Simulation summary

Task: estimate the PBEsol result for AlTe (space group Fm3̄m).
Answer: volume 24.2 Å³/atom

Q: What does LDA give for Sn₇S₅Se₂ (space group C2/m) (keeping the Cd₇S₅Se₂ lattice)?
A: The theoretical energy band gap is 0.00 eV.

Q: What does r2SCAN+D3(BJ) give for Sn2S3Se (space group C2/m) (+2% biaxial strain in the (001) plane)?
A: The volume is 24.8 Å³/atom.

Task: estimate the PBEsol result for CuIn₂PSe₂ (space group I4̄m2) (remark: without LO-TO splitting).
Answer: top zone-centre optical mode 310 cm^-1

Task: estimate the TPSS result for ZrTaNb (space group P3m1) ((0001) in-plane biaxial strain of -3.6%).
Answer: volume 18.7 Å³/atom

Task: estimate the rSCAN result for MnAl (space group Pm3̄m) ((110) in-plane biaxial strain of +1%).
Answer: theoretical energy band gap 0.00 eV

Task: estimate the evGW0@PBEsol result for Rb₂Ag₂HfSe₄ (space group C222).
Answer: theoretical E_g^dir 3.174 eV

Task: estimate the HSE06 result for Cs₂RhCl₅ (space group P4/mmm) (remark: doubtful).
Answer: theoretical E_g^dir 1.230 eV